With r2SCAN, we obtain for AgCd (space group P213) (no spin) a theoretical density of 9.48 g/cc, a cohesive energy (E_coh) of 1.99 eV atom⁻¹ and an electronic density of states at the Fermi level N(EF) of 0.29 per eV per atom. Calculations on NaGaTe2 (space group No. 140) with r2SCAN yield a theoretical density of 4.96 g/cc, an energy above the convex hull of competing phases of 8 meV/atom and a cohesive energy (E_coh) of 2.83 eV atom⁻¹.